Calculated properties

| crystal | case | theory | remark | E_des of the gaseous product [eV] |
|---|---|---|---|---|
| α-quartz SiO2(10-10) with 7.6 vicinal silanols per nm² | etch step (*O)3SiF + HF(g) + H2O(g) → (*O)2SiF2 + *OH + H2O(g) (HF breaking the Si-O back bond, with H2O as the proton's relay), lateral cell area of 1.31 nm² | rev-vdW-DF2//r²SCAN+rVV10 | not checked against measurements; a better way to the gas may need less; the reference surface relaxed to a lower form | 0.46 |